Sr6HgRe12O48 [P422, No. 89], gap: HSE06, wavelength: 420, thickness: 500
functional: r²SCAN with independent particles and HSE06's gap, where absorption reaches 1 per μm
remark: by direct transitions alone, 0.28 eV above the indirect gap
photon energy at which the absorption coefficient reaches 1 μm⁻¹: 3.81 eV

SrInAsO [R3m, No. 160]
functional: r²SCAN with independent particles and r²SCAN's gap, where absorption reaches 1 per μm
photon energy at which the absorption coefficient reaches 1 μm⁻¹: 1.31 eV

BaCaSn [Pnma], gap: own, wavelength: 589, thickness: 500
functional: r²SCAN+rVV10 with independent particles and r²SCAN+rVV10's gap, where absorption reaches 1 per μm
remark: by direct transitions alone, 0.05 eV above the indirect gap
photon energy at which the absorption coefficient reaches 1 μm⁻¹: 0.53 eV

GaS [R-3m, No. 166]
functional: r²SCAN+rVV10 with independent particles and HSE06's gap, where absorption reaches 1 per μm
remark: by direct transitions alone, 0.37 eV above the indirect gap
photon energy at which the absorption coefficient reaches 1 μm⁻¹: 2.78 eV

Cs3Sn2Br9 [P3m1, No. 156], gap: HSE06, wavelength: 589, thickness: 50
functional: r²SCAN with independent particles and HSE06's gap, where absorption reaches 1 per μm
remark: by direct transitions alone, 0.15 eV above the indirect gap
photon energy at which the absorption coefficient reaches 1 μm⁻¹: 1.60 eV

ordered In0.5Ga0.5S [R3m, No. 160]
functional: r²SCAN+rVV10 with independent particles and HSE06's gap, where absorption reaches 1 per μm
photon energy at which the absorption coefficient reaches 1 μm⁻¹: 1.99 eV

Sn3TeSe5 [P31m, No. 157]
functional: r²SCAN+rVV10 with independent particles and r²SCAN+rVV10's gap, where absorption reaches 1 per μm
remark: by direct transitions alone, 0.49 eV above the indirect gap
photon energy at which the absorption coefficient reaches 1 μm⁻¹: 1.14 eV

Ca(N3)2 [Fddd, No. 70], gap: own, wavelength: 589, thickness: 500
functional: r²SCAN with independent particles and r²SCAN's gap, where absorption reaches 1 per μm
photon energy at which the absorption coefficient reaches 1 μm⁻¹: 4.45 eV

NbOCl2 [C2, No. 5]
functional: r²SCAN+rVV10 with independent particles and HSE06's gap, where absorption reaches 1 per μm
remark: by direct transitions alone, 0.20 eV above the indirect gap
photon energy at which the absorption coefficient reaches 1 μm⁻¹: 2.05 eV

LaZnPO [P4/nmm, No. 129]
functional: r²SCAN with independent particles and r²SCAN's gap, where absorption reaches 1 per μm
photon energy at which the absorption coefficient reaches 1 μm⁻¹: 2.15 eV

MgIn2Se4 [R-3m, No. 166]
functional: r²SCAN with independent particles and rev-vdW-DF2's gap, where absorption reaches 1 per μm
photon energy at which the absorption coefficient reaches 1 μm⁻¹: 1.06 eV

Cs3P7 [P41, No. 76]
functional: r²SCAN with independent particles and HSE06's gap, where absorption reaches 1 per μm
remark: by direct transitions alone, 0.06 eV above the indirect gap
photon energy at which the absorption coefficient reaches 1 μm⁻¹: 3.16 eV

K5AuAs2 [P63/mmc, No. 194]
functional: r²SCAN+rVV10 with independent particles and HSE06's gap, where absorption reaches 1 per μm
remark: 0.52 eV above the gap
photon energy at which the absorption coefficient reaches 1 μm⁻¹: 1.58 eV

RbTaB6O12 [R-3c, No. 167], gap: HSE06, wavelength: 173, thickness: 500
functional: r²SCAN+rVV10 with independent particles and HSE06's gap, where absorption reaches 1 per μm
photon energy at which the absorption coefficient reaches 1 μm⁻¹: 6.58 eV

ordered HgIn2Se0.5S3.5 [R3m, No. 160], gap: HSE06, wavelength: 589, thickness: 500
functional: r²SCAN with independent particles and HSE06's gap, where absorption reaches 1 per μm
remark: by direct transitions alone, 0.26 eV above the indirect gap
photon energy at which the absorption coefficient reaches 1 μm⁻¹: 1.46 eV

InGaS3 [Cmc21, No. 36]
functional: r²SCAN+rVV10 with independent particles and HSE06's gap, where absorption reaches 1 per μm
remark: by direct transitions alone, 0.21 eV above the indirect gap
photon energy at which the absorption coefficient reaches 1 μm⁻¹: 2.98 eV

chalcopyrite ZnGeAs2
functional: r²SCAN with independent particles and r²SCAN's gap, where absorption reaches 1 per μm
photon energy at which the absorption coefficient reaches 1 μm⁻¹: 0.77 eV

LiAlTiO4 [P4122, No. 91]
functional: r²SCAN with independent particles and G0W0's gap, where absorption reaches 1 per μm
photon energy at which the absorption coefficient reaches 1 μm⁻¹: 5.72 eV

Rb3Au3Sb2 [R-3m, No. 166]
functional: r²SCAN+rVV10 with independent particles and r²SCAN+rVV10's gap, where absorption reaches 1 per μm
remark: by direct transitions alone, 0.33 eV above the indirect gap
photon energy at which the absorption coefficient reaches 1 μm⁻¹: 1.61 eV

SbSBr [Pnma, No. 62]
functional: r²SCAN+rVV10 with independent particles and r²SCAN+rVV10's gap, where absorption reaches 1 per μm
remark: by direct transitions alone, 0.22 eV above the indirect gap
photon energy at which the absorption coefficient reaches 1 μm⁻¹: 2.18 eV

Cd3Ti4S8Cl6 [C2/m, No. 12]
functional: an independent-particle absorption spectrum (r²SCAN+D4, shifted to HSE06's gap)
remark: by direct transitions alone, 0.43 eV above the indirect gap
photon energy at which the absorption coefficient reaches 1 μm⁻¹: 1.79 eV

Cd3Zn2(PO4)2 [P21/c, No. 14]
functional: r²SCAN+rVV10 with independent particles and HSE06's gap, where absorption reaches 1 per μm
remark: by direct transitions alone, 0.34 eV above the indirect gap
photon energy at which the absorption coefficient reaches 1 μm⁻¹: 2.30 eV

K2AuSb [Cmcm, No. 63]
functional: r²SCAN+rVV10 with independent particles and r²SCAN+rVV10's gap, where absorption reaches 1 per μm
remark: by direct transitions alone, 0.42 eV above the indirect gap
photon energy at which the absorption coefficient reaches 1 μm⁻¹: 1.61 eV

BaSbO3Br [R-3, No. 148]
functional: an independent-particle absorption spectrum (r²SCAN, shifted to HSE06's gap)
remark: by direct transitions alone, 0.08 eV above the indirect gap
photon energy at which the absorption coefficient reaches 1 μm⁻¹: 4.24 eV